Task: estimate the r2SCAN result for tetragonal ScSe$_2$ in P4/nmm.
Answer: V/N 20.4 Å³/atom